DFT results

compound & symmetry & system & functional & remark & result \\
\hline
Ca5Si2O8(CO3) & P21/c & substitutional Cl on the O site (ClO), site 4e at 0.03 0.15 0.62, in the growth that favours it most & r2SCAN with HSE06 band edges & further charges may be stable & defect formation energy at mid-gap 2.49 eV \\
Ca4N2S & Cmcm & (130) surface plane, CaS termination above 2 Ca & r2SCAN & - & direction-averaged surface stress (tensile positive) 1.3 N/m \\